Simulation summary

LaCoAl in Pnma
functional: r²SCAN
energy of formation: -0.23 eV/atom

Pb6YTe7 in R-3
functional: r²SCAN+rVV10
energy of formation: -0.63 eV/atom

BiCdSbO6 in P312
functional: HSE
energy of formation: -1.07 eV/atom

(1 1 -1) B4C surface in Cm
functional: r²SCAN
remark: may be polar
surface energy: 3.52 J/m2